- bare Ru(0001), reaction HfCp(NMe2)3 → C11H22HfN3* + H* (by C-H scission; HfCp(NMe2)3 = (cyclopentadienyl)tris(dimethylamido)hafnium) at a full inhibitor layer of N,N-dimethylaniline (bound by PhNMe2 → C8H10N* + ½ H2; 1.9 per nm²), less one molecule per cell,, 1.57 nm² cell, gas at 10 Pa: transition-state theory on optB88-vdW//r²SCAN+rVV10 (remark: not checked against measurements; assumes that the H is carried off; with estimated vibrations) log10 of net reaction events per site per second at 150 °C, disregarding competing reactions 4.1, log10 of net reaction events per site per second at 250 °C, disregarding competing reactions 4.0, log10 of net reaction events per site per second at 350 °C, disregarding competing reactions 3.2